Computed values

Task: estimate the ωB97X-D3(BJ) result for the product complex of the gas-phase ligand exchange MoCp2Cl2 + Al(CH3)3 → Mo(CH3)Cp2Cl + Al(CH3)2Cl (calculated as a singlet) (remark: spin-contaminated).
Answer: Al-Cl distance (bond that the reaction forms) 2.19 Å and Al-Cl Mayer bond order (bond that the reaction forms) 0.91